Computed values

Within r²SCAN, TaLu$_{3}$O$_{7}$ (space group C222$_{1}$) is found to have a volume of 12.8 Å³/atom.